Simulation summary

At the r2SCAN level, K$_{2}$ThIrO$_{6}$ (Fm$\bar{3}$m, no. 225) shows a volumetric mass density of 6.67 g/cc and a cohesive energy of the solid of 5.31 eV atom⁻¹. According to r2SCAN+D4, SiHIF2 (P21) has a volumetric mass density of 3.03 g/cc and a decomposition energy (negative if stable) of 30 meV/atom. According to r2SCAN+U, RbScO$_{2}$ (R$\bar{3}$m, no. 166) has a volumetric mass density of 4.10 g/cc and a decomposition energy (negative if stable) of 288 meV/atom. At the r2SCAN level, Ho$_{3}$Hg (Pm, no. 6) shows a volumetric mass density of 10.37 g/cc and a DOS(E$_{F}$) of 0.82 per eV per atom.